| Crystal | Functional | Remark | Result |
|---|---|---|---|
| TaC on O-terminated diamond(001) | r2SCAN with HSE06 band edges | this method failed its lab check | Schottky barrier to the conduction band 3.06 eV; Schottky barrier to the valence band 2.24 eV |
| Co3In gate on a-ZrO2 | DFT-r2SCAN | a learned potential made the glass | vacuum work function of the electrode cleaved from the insulator 4.206 eV; unrelaxed W_sep 0.801 J/m² |
| Rh(001) on AlN(10−10) (wurtzite structure) | r2SCAN+rVV10 with HSE06 band edges | - | Schottky barrier to the conduction band 3.43 eV |
| I4/mmm Ba3In2O6(001) on F-43m InP(100) | r2SCAN+rVV10 | - | work of separation (WoS) 0.93 J/m²; minimum distance across the interface d_min 2.17 angstrom; interface dipole Δ -1.85 eV |
| Ru(10-11) on top of BaB2O4(11-20) | r2SCAN+rVV10 with HSE06 band edges | this method failed a lab check: a barrier's change between two metals on one substrate | Schottky barrier to the conduction band 3.04 eV; Schottky barrier to the valence band 3.69 eV |
| TiSi2(111) [Fddd] deposited on CdTe(110) | r2SCAN+rVV10 | - | minimum distance across the interface d_min 2.56 angstrom; interface dipole Δ 0.20 eV |
| Fm-3m TiN(100) on Fm-3m CrN(100) | r2SCAN+rVV10 | this method failed a lab check: work of separation | work of separation (WoS) 3.62 J/m² |
| P-6m2 WN(10-12) on Pm-3m SrTiO3(100) | r2SCAN+rVV10 | this method failed a lab check: work of separation | work of separation (WoS) 2.95 J/m² |